In$_{3}$TiSn$_{2}$O$_{6}$ (#12), C2/m order with 56% unlike pairs by BEEF-vdW (remark: doubtful: it includes the strain energy of another functional's geometry) => total energy minus that of the C2/m configuration in which 67% of pairs are unlike -16.60 meV/atom
CsAgAu$_{2}$Se$_{2}$ (#2) by PBEsol+D3(BJ) (remark: doubtful: it includes the strain energy of another functional's geometry) => total energy minus that of the C2/m configuration in which 67% of pairs are unlike -0.539 meV/atom